Computed values

CCSD(T)//ωB97X-D3(BJ) predicts that the gas-phase ligand exchange TaH3F2 + SiH4 → TaH4F + SiH3F (remark: not checked against measurements) has a 298 K reaction enthalpy of 111.2 kJ/mol.
rev-vdW-DF2 gives the elementary step HCOOH* → COOH* + H* on I-covered Mo(321) with 5.4 preadsorbed I atoms per nm² (simulation cell of 1.11 nm² in the surface plane) (remark: this method missed its lab check on clean surfaces' barriers; the layer rearranges into a higher form than its reference, and a lower one may exist; no saddle, as the path falls straight to the products) an energy barrier of the proposed pathway from the adsorbed reactant of 0.23 eV and a ΔE from the separately adsorbed products to the top of the proposed path of 0.83 eV.
r²SCAN predicts that the hydrogen-strontium pair (H_i–Sr_La) in hexagonal lanthana (charge 0, C1 symmetry, local vibrational mode: the highest of 3, mainly a stretch of O-H) has a fraction of the mode's kinetic energy localized on the defect's H atom of 0.94, a mode kinetic energy fraction on O at 0.97 Å from the defect's H of 0.06 and a polar angle θ of the displacement relative to c (defect H) of 35 deg.
PBEsol ΔSCF on r2SCAN+rVV10 geometries gives a C atom (bonded to 3 H and N; C-N 1.46 Å; one of 2 alike) of intact adsorbed SiMe2(NMe2)2 on bare monoclinic HfO2(001) (coverage 0.95 per nm²) (remark: its lab check passed, but had no case like this; the surface is metastable, as it has a lower form; a bond of the surface opens) a binding energy E_b of the carbon 1s level with respect to the vacuum level of the surface without adsorbates (calibrated to one measured line) of 291.21 eV.
RPBE predicts that C diffusion along the Σ17 (410)[001] symmetric tilt grain boundary in fcc Cu (remark: the same calculation in r2SCAN missed its lab check) has a substitutional C energy relative to the most stable C site there of 0.78 eV and a relative stability of the C interstitial (energy above the lowest-energy C state there) of 0.00 eV.
PBEsol ΔSCF on r2SCAN+rVV10 geometries predicts that an F atom (bonded to C; one of 2 alike) of intact adsorbed CF2 on bare, unpassivated (10-10) AlN (surface coverage 1.08 nm⁻²) (remark: not checked against measurements; at best metastable, as a reacted form is lower) has a F 1s BE shift (reference: F attached to C in CF2 vapor) of -4.76 eV.
HSE06 on r2SCAN geometries gives an O atom (bonded to 1 In and 2 Ga; 3.02 Å from the defect) at interstitial H (charge +1; as a hydroxyl; nearest metals Ga at 2.5 Å, Ga at 2.7 Å, Ga at 2.7 Å, In at 2.7 Å and Ga at 3.3 Å) in indium gallium oxide (amorphous, 1 In per 2 Ga) (remark: such values missed their lab check; a learned potential made the glass) a C_Q(¹⁷O) of 3.90 MHz.
harmonic transition-state theory on rev-vdW-DF2 predicts that the reaction SiHCl3* → SiCl3* + H* on Si-terminated tetragonal MoSi2(112) precovered with 5.6 I per nm² (1.24 nm² cell) (remark: this method missed its lab check on clean surfaces' barriers; the barrier may be too high, as the path starts above the reactants' lowest state; the surface itself rearranges; the layer rearranges into a higher form than its reference, and a lower one may exist; the search may have missed a lower arrangement of the layer; may be too fast, as any rise to the separated fragments isn't counted) has a log10 of the reactive uptake coefficient at 300 °C, excluding site blocking by the layer of -19.3.
r²SCAN predicts that RuSi (ruthenium monosilicide) (space group Pm-3m) (triaxial tension, σ_1 = σ_2 = σ_3) (remark: past the first instability in r2SCAN) has a dilatation (V − V_0)/V_0 at mean linear strain ε_m = 18% of 64.3 %.
harmonic transition-state theory on optB88-vdW//rev-vdW-DF2 predicts that the reaction Al(CH3)F* → AlF* + CH3* on Pt(111) (remark: the same calculation in rev-vdW-DF2 missed its lab check on barriers; a bond is so stretched that an adsorbate may be little more than its pieces) has a log10 of the forward rate coefficient in s⁻¹ at 200 °C of 12.5, a log10 of the forward rate coefficient in s⁻¹ at 300 °C of 12.5 and a log10 of the forward rate coefficient in s⁻¹ at 400 °C of 12.5.
r2SCAN+rVV10 predicts that a shorted capacitor of wurtzite AlN (0001) on Pt(111) and under Ti-ended TiN(111) (8 cation planes thick, fcc Pt and rock-salt TiN strained to fit the film, abrupt single-domain model, polarized toward the top interface, planes counted from the interface that the polarization points away from) (remark: not checked against measurements; an electrode reconstructed) has a LDOS at E_F (cation plane 1) of 0.0063 per eV per cation, a LDOS at E_F (cation plane 2) of 0.0010 per eV per cation, a LDOS at E_F (cation plane 3) of 0.00011 per eV per cation, a LDOS at E_F (cation plane 4) of 1.4e-05 per eV per cation, a LDOS at E_F (cation plane 5) of 1.7e-05 per eV per cation and a LDOS at E_F (cation plane 6) of 0.00011 per eV per cation.
harmonic transition-state theory on RPBE//rev-vdW-DF2 gives the reaction AlH3(N(CH3)3)* → AlH3* + N(CH3)3* on Al-terminated RuAl(100) precovered with 22.3 Ru per nm² (1.07 nm² cell) (remark: a bond is so stretched that an adsorbate may be little more than its pieces; the program warned about an electronic state; a pose with a barely broken bond is lower; an adsorbed state may be short-lived; it may split as it lands; the layer has a lower arrangement that the search missed; the layer is metastable; may be too fast, as any rise to the separated fragments isn't counted) a log10 of the forward rate coefficient in s⁻¹ at 200 °C of -5.3, a log10 of the forward rate coefficient in s⁻¹ at 300 °C of -2.1 and a log10 of the forward rate coefficient in s⁻¹ at 400 °C of 0.2.